Zr5Hg4C2N2 (R-3m) / DFT (r2SCAN) / mass per unit volume: 10.13 g/cm³ / energy relative to the most stable decomposition products: 15 meV/atom / cohesive energy Ec: 5.23 eV per atom / N(EF): 0.33 per eV per atom
ThRh2As (Pna21) / r2SCAN+rVV10 / heat of formation: -1.00 eV per atom
Ta8SbSe (P42/mmc) / DFT (r2SCAN) / incompressibility: 194 GPa
Mg2NiRhSb2 (P-4m2), (112) surface, no spin / DFT (r2SCAN) / work function Φ: 4.28 eV
Ca4La3CoMn7O24 (R3) / hybrid DFT (HSE06) / maximum on-site magnetic moment: 2.54 Bohr magnetons / μ_0M_s: 0.08 T / energetic preference for ferromagnetism over the lowest-lying alternative ordering: -43 meV per magnetic atom
Ni3Ga2Ge (P-3m1) / DFT (r2SCAN) / cell volume per atom: 12.1 Å^3/atom
Tl3ScIn2Se6 (I4/mcm) / r2SCAN+rVV10 / cell volume per atom: 27.8 Å^3/atom
WFeSi (Ama2) / DFT (r2SCAN) / modulus of rigidity (G): 154 GPa / elastic modulus: 390 GPa
La4NiAl (F-43m) / DFT (r2SCAN) / maximum on-site magnetic moment: 0.26 Bohr magnetons / μ_0M_s: 0.06 T / abs((N_↑ − N_↓)/(N_↑ + N_↓)) at EF: 6 % / energetic preference for ferromagnetism over the lowest-lying alternative ordering: 6.6 meV per magnetic atom
CuTa2O6 (P1), point defect He_i / DFT (r2SCAN) / change in the cell's net magnetic moment due to a single helium interstitial: 0.00 Bohr magnetons
Mg3VRh4 (Im-3m) / DFT (r2SCAN) / magnetic moment: 0.00 μ_B/atom
PtSbAs(0 1 1) (Pnma) / DFT (r2SCAN) / work function Φ: 4.99 eV
TlHf2BTe2 (P-3m1) / r2SCAN+rVV10 / cell volume per atom: 23.4 Å^3/atom
Sc12Co6Bi (Im-3) / DFT (r2SCAN) / mass per unit volume: 5.01 g/cm³ / energy relative to the most stable decomposition products: 38 meV/atom / cohesive energy Ec: 4.42 eV per atom / N(EF): 0.38 per eV per atom
Li2VF6 (C2/m) / hybrid DFT (HSE06) / calculated Eg (direct): 3.27 eV
Zn3Be12PtSe16 (I-42m), nonmagnetic calculation / r2SCANh / mass per unit volume: 4.96 g/cm³